Calculated properties

With r²SCAN+rVV10, we obtain for the 180° wall between polar domains on the (21-30) plane of wurtzite Al0.250Ga0.750N (IDB* with kinks 2.5 u.c. apart, migration step = shift of the existing kinks, one random sample, N = 216 sites) a l_av(Al), domain interior of 1.892 Å, a l_av(Ga), domain interior of 1.943 Å, a mean bond length d_av of Al in the domain-wall layer of 1.887 Å and a mean bond length d_av of Ga in the domain-wall layer of 1.937 Å.
Calculations on MoO2Cl2 adsorbed on bare a-HfO2 (slab cell with a surface area of 1.19 nm²) with transition-state theory on ωB97M-V//r²SCAN+rVV10 (remark: not checked against measurements; one patch of a glass that a learned potential made) yield an Arrhenius E_a for molecular desorption at 250 °C of 2.97 eV, a log10 of the first-order rate constant for molecular desorption in s⁻¹ at 150 °C of -17.4, a log10 of the first-order rate constant for molecular desorption in s⁻¹ at 250 °C of -10.6, a log10 of the first-order rate constant for molecular desorption in s⁻¹ at 350 °C of -6.0 and a log10 of the first-order rate constant for molecular desorption in s⁻¹ at 450 °C of -2.8.
Calculations on C on N's site next to interstitial H in BN (space group F-43m) (in its lowest form at each charge) with hybrid DFT (HSE06) (remark: not checked against measurements) yield a relaxation volume of the defect with charge 0 of 3.8 Å³, a (dE_f/dε_∥)_min over orientations, (001) biaxial strain, tension positive, q = 0 of -181 meV/%, a (dE_f/dε_∥)_max over orientations, (001) biaxial strain, tension positive, q = 0 of -133 meV/%, a rate of change of the formation energy with uniaxial-stress tensile strain along [110], q = 0, lowest value over orientations of -112 meV/% and a highest slope of formation energy vs. tensile strain among defect orientations, uniaxial stress along [110], charge 0 of -67 meV/%.
Calculations on the gas-phase dissociative ionization e⁻ + SiMe(OSiH3) → Si(OSiH3) + CH3⁺ + 2 e⁻ with r²SCAN-D4//ωB97X-D3(BJ) (remark: not checked against measurements) yield an E_th (thermochemical, 0 K) of 13.09 eV.